[DD-PBE0 on HSE06 geometries] wurtzite GaN (space group P63mc), Os on Ga's site, charge +3, spin 1, about C3v symmetry, nucleus: Ga with 4 N at 1.91 to 2.09 Å, 3.24 Å from the atom with the most spin, mean of 3 alike (remark: the isotropic part lacks core polarization): isotropic ⁶⁹Ga hyperfine coupling a = 21.8 MHz, axial ⁶⁹Ga hyperfine coupling b (A∥ = a + 2b) = 4.13 MHz
[r2SCAN on HSE06 geometries] zinc-blende GaP (space group F-43m), O on P's site next to Te on P's site, charge +1, spin 1/2, about C1 symmetry, nucleus: Ga with 4 P at 2.36 Å, 3.87 Å from the atom with the most spin, the lower in isotropic coupling's size of 2 such (remark: this charge is never the stable one; the isotropic part lacks core polarization; in a test radical the isotropic part was over 25% off the all-electron value): isotropic ⁶⁹Ga hyperfine coupling a = 107 MHz, axial ⁶⁹Ga hyperfine coupling b (A∥ = a + 2b) = 5.23 MHz